Calculated properties

dried amorphous SiO2, with strained, exposed Si and 1.4 free OH per nm², MoCl5 adsorbed on a full inhibitor layer of aniline (bound by aniline → C6H6N* + H*; 1.4 per nm²), 1.45 nm² cell, gas at 10 Pa by transition-state theory on rev-vdW-DF2//r2SCAN+rVV10 (remark: not checked against measurements; one patch of a glass that a learned potential made; the slab has a lower form; with estimated vibrations) -> lg θeq for molecular adsorption at 400 °C, with no reactions considered -7.1
pristine Mo(110), trimethylindium adsorbed on a full inhibitor layer of aniline (bound by aniline → C6H6N* + ½ H2; 2.6 per nm²), A = 1.54 nm², P = 10 Pa by transition-state theory on r2SCAN+rVV10 (remark: not checked against measurements; with estimated vibrations) -> lg θeq for molecular adsorption at 250 °C, with no reactions considered -5.3
amorphous Si3N4 with 4.3 NH2 and 4.3 NH per nm², carrying the product of Mo(CO)6 → Mo(CO)5* + CO, H2 adsorbed, 1.16 nm² cell, gas at 10 Pa by transition-state theory on HSE06-D3(BJ)//r2SCAN+rVV10 (remark: not checked against measurements; one patch of a glass that a learned potential made; the slab has a lower form) -> lg θeq for molecular adsorption at 250 °C, with no reactions considered -7.3
bare W(110), (cyclopentadienyl)tris(dimethylamido)hafnium adsorbed on a full inhibitor layer of acetylacetone (enol) (bound by Hacac → C5H7O2* + ½ H2; 2.7 per nm²), less one molecule per cell,, 1.48 nm² cell, gas at 10 Pa by transition-state theory on r2SCAN+rVV10 (remark: not checked against measurements; with estimated vibrations) -> lg θeq for molecular adsorption at 250 °C, with no reactions considered 0.0
pristine Pt(111), MoCl5 adsorbed on a full inhibitor layer of 3-hexyne (bound by hexyne → C6H9* + ½ H2; 3.0 per nm²), less one molecule per cell,, A = 1.67 nm², P = 10 Pa by transition-state theory on optB88-vdW//r2SCAN+rVV10 (remark: not checked against measurements; with estimated vibrations) -> lg θeq for molecular adsorption at 400 °C, with no reactions considered -1.5
bare Ru(0001), tricarbonyl(trimethylenemethane)ruthenium adsorbed on a full inhibitor layer of butylphosphonic acid (bound by BuPO3H2 → PC4H10O3* + ½ H2; 5.7 per nm²), less one molecule per cell,, 1.57 nm² cell, gas at 10 Pa by transition-state theory on rev-vdW-DF2//r2SCAN+rVV10 (remark: not checked against measurements; the reference layer relaxed to a lower form; with estimated vibrations) -> lg θeq for molecular adsorption at 250 °C, with no reactions considered -11.0
Si(110), with one H on each top Si atom, SiHCl3 adsorbed, 1.25 nm² cell, gas at 10 Pa by transition-state theory on rev-vdW-DF2//r2SCAN+rVV10 (remark: not checked against measurements) -> lg θeq for molecular adsorption at 250 °C, with no reactions considered -9.8
a-TiO2 with an OH site density of 4.1 sites/nm², tricarbonyl(trimethylenemethane)ruthenium adsorbed on a full inhibitor layer of trimethoxy(propyl)silane (bound by Si(nPr)(OMe)3 + H* → SiC5H13O2* + CH4O; 2.0 per nm²), A = 1.46 nm², P = 10 Pa by transition-state theory on r2SCAN+rVV10 (remark: not checked against measurements; one patch of a glass that a learned potential made; with estimated vibrations) -> lg θeq for molecular adsorption at 250 °C, with no reactions considered -8.1